First-principles data

GaAlPAs (Pmm2), Cd substituting for Al, 1 in 8 | PBEsol (remark: doubtful) | ΔE_sub 1.6 eV
monoclinic SiGe5O12 (Cm, monoclinic) | r2SCAN | ΔEf -2.0 eV/atom
orthorhombic ordered In0.5Ga0.5P0.5Sb0.5 (I212121, orthorhombic), neutral phosphorus antisite on the gallium site, supercell size: 32 atoms, reference: pure elements | LDA (remark: doubtful: it includes the strain energy of another functional's geometry) | defect formation energy 1.9 eV
triclinic CaCuW2O8 (P-1, triclinic) | HSE06 (remark: doubtful) | calculated width of the largest electronic gap close to EF 3.106 eV
tetragonal MnCo4Al5 (P4/mmm, tetragonal), (110) facet, d_slab = 8.0 Å | HISS | mean density of states in a window of roughly ±0.2 eV centred on EF 0.238 states/eV per atom | near-EF spin polarization 24.26 % | max. atomic spin moment ms 4.103 μB
cubic ScNi2Ga (Fm-3m, cubic) | HSE06 | mean density of states in a window of roughly ±0.2 eV centred on EF 0.435 states/eV per atom | average Fermi velocity 6.630 10⁵ m/s
orthorhombic ordered Pt3Ge1.5Si0.5 (Amm2, orthorhombic), (010) facet, d_slab = 3.5 Å | r2SCAN | electron affinity 4.8 eV
IrCo6Ni5 (Cmmm), Cu substituting for Co (next to 4 Co, 2 Ir and 6 Ni), 1 in 18 | r2SCAN | mean density of states in a window of roughly ±0.4 eV centred on EF 0.859 states/eV per atom | near-EF spin polarization -63.43 % | net magnetic moment of the simulation cell (spin only) 45.73 μB | max. atomic spin moment ms 2.039 μB
monoclinic Cd3Zn2HgO6 (C2/m, monoclinic) | MACE-MPA-0 (machine-learned potential) | volume per atom 13 Å³/atom
orthorhombic TiRu6Al5 (Cmmm, orthorhombic), (010) facet, d_slab = 12.7 Å | optPBE-vdW | work function φ 4.9 eV
GaAl3As2SbP (Pm) | WC (remark: doubtful: it includes the strain energy of another functional's geometry) | mixing energy relative to GaAl3As2Sb2 and GaAl3As2P2 in the Pm structure 25.69 meV/atom
tetragonal Nb3In (P4/mmm, tetragonal), (110) facet, d_slab = 9.6 Å | HSE12s (remark: doubtful: it includes the strain energy of another functional's geometry) | E_surf 2.0 J m⁻²